1. bare (110)-oriented molybdenum surface, Cl atom (bonded to 3 Mo of the surface; one of 2 alike) of the adsorbed product of the step SiH2Cl* → SiH2* + Cl* (earlier: SiH2Cl2 dissociates at its bond to Cl), coverage 0.89 per nm²: RPBE ΔSCF on r2SCAN+rVV10 geometries (remark: not checked against measurements; the product may have lower forms) ΔEB(Cl 2p3/2) relative to Si-bonded Cl in SiH₂Cl₂ gas with the surface's pre-adsorption work function added -2.55 eV